| Formula | Space group | Case | Theory | Result |
|---|---|---|---|---|
| Bi1 La1 O3 | R3̄, rhombohedral | (0001) surface plane, d_slab = 9.9 Å | DFT-r2SCAN | average nearest-neighbor distance 2.190 Å; separation of the film's two opposite outermost atomic planes 8.816 Å; shortest interatomic distance 2.156 Å |
| Be1 S5 Zn4 | R3m, rhombohedral | (112̄0) surface plane, d_slab = 7.4 Å | DFT-HSE06 | average nearest-neighbor distance 2.216 Å; separation of the film's two opposite outermost atomic planes 6.075 Å; shortest interatomic distance 2.017 Å |
| Co6 Ge6 V1 | P6/mmm, hexagonal | (101̄1) surface plane, d_slab = 11.2 Å | DFT-PBEsol | average nearest-neighbor distance 2.367 Å; separation of the film's two opposite outermost atomic planes 10.09 Å; shortest interatomic distance 2.242 Å |
| Au3Sb2 | - | (0001) film, about 8 Å thick, with Cu for the outermost Au | DFT-PBEsol | average nearest-neighbor distance 2.599 Å; distance between the outermost atomic planes 5.932 Å; distance from a substituted site to the nearest host atom in the film 2.540 Å |
| cubic zinc telluride | - | (110) surface plane, d_slab = 17.1 Å | DFT-r2SCAN | average nearest-neighbor distance 2.622 Å; separation of the film's two opposite outermost atomic planes 15.54 Å; shortest interatomic distance 2.584 Å |
| Ta4Co5 | - | (100) film, about 12 Å thick ({110} on the underlying cubic axes), with Ru for the outermost Co | DFT-PBEsol | average nearest-neighbor distance 2.498 Å; distance between the outermost atomic planes 11.24 Å; distance from a substituted site to the nearest host atom in the film 2.505 Å |
| Cu1 O4 Y2 | Cmce, orthorhombic | (110) surface plane, d_slab = 12.3 Å | DFT-r2SCAN | average nearest-neighbor distance 2.032 Å; separation of the film's two opposite outermost atomic planes 11.61 Å; shortest interatomic distance 1.800 Å |
| NpBr3 | P63/m | (0001) surface, 8.7 Å film | DFT-PBEsol | average nearest-neighbor distance 2.877 Å; separation of the film's two opposite outermost atomic planes 10.37 Å; shortest interatomic distance 2.876 Å |
| Ge2 Lu2 Mg1 | P4/mbm, tetragonal | (100) surface plane, d_slab = 10.6 Å | DFT-r2SCAN | average nearest-neighbor distance 2.721 Å; separation of the film's two opposite outermost atomic planes 9.361 Å; shortest interatomic distance 2.529 Å |
| C2 Ni1 Sc1 | P4/nmm, tetragonal | (100) surface plane, d_slab = 5.0 Å | DFT-r2SCAN | average nearest-neighbor distance 1.736 Å; separation of the film's two opposite outermost atomic planes 3.414 Å; shortest interatomic distance 1.311 Å |
| P2 Pr1 Ru2 | I4/mmm, tetragonal | (100) surface plane, d_slab = 8.1 Å | DFT-PBEsol | average nearest-neighbor distance 2.415 Å; separation of the film's two opposite outermost atomic planes 6.782 Å; shortest interatomic distance 2.266 Å |
| Ir2 La1 Mg4 | P4₂/mnm, tetragonal | (100) surface plane, d_slab = 4.2 Å | DFT-r2SCAN | average nearest-neighbor distance 2.629 Å; separation of the film's two opposite outermost atomic planes 4.360 Å; shortest interatomic distance 2.568 Å |